DFT results

C-doped cubic BN (F-43m) with 3.12% of the B sites substituted (2.7×10²¹ cm⁻³), periodically repeated neutral impurity with 3m point symmetry, at the pure host's r2SCAN lattice constants, SOC not included by DFT (r2SCAN) (remark: not checked against measurements) -> calculated centre of gravity of the majority-spin impurity band in the band gap above the top of the valence band 3.36 eV, calculated lowest energy of the dopant-induced majority-spin band in the gap, referenced to the top of the valence band 3.02 eV, calculated energy from the top of the valence band to the top of the majority-spin impurity band within the bandgap 3.48 eV, filling fraction of the dopant-induced majority-spin band in the gap 100 %, proportion of the impurity-induced majority-spin gap states residing on carbon 45 %, degree of localisation of the majority-spin in-gap impurity band on the atoms neighbouring C 32 %
2H-stacked MoTe2 (P63/mmc) in which titanium substitutes for 4.17% of the molybdenum atoms (impurity density 5.4×10²⁰ cm⁻³), bulk layered crystal, periodic neutral dopants, undoped r2SCAN+rVV10 lattice, site symmetry mm2, no SOC by LAK on r2SCAN+rVV10 geometries (remark: not checked against measurements; another form is close in energy, and other methods may prefer it) -> calculated centre of gravity of the majority-spin impurity band in the band gap above the top of the valence band 0.75 eV, calculated lowest energy of the dopant-induced majority-spin band in the gap, referenced to the top of the valence band 0.57 eV, calculated energy from the top of the valence band to the top of the majority-spin impurity band within the bandgap 0.84 eV, filling fraction of the dopant-induced majority-spin band in the gap 0.0 %, proportion of the impurity-induced majority-spin gap states residing on titanium 1 %, degree of localisation of the majority-spin in-gap impurity band on the atoms neighbouring Ti 5 %